Q: What does DFT (r2SCAN) give for FeRh5 (space group Cmmm, no. 65)?
A: The avg. Bader charge (Fe) is 0.77 e and the avg. Bader charge (Rh) is -0.15 e.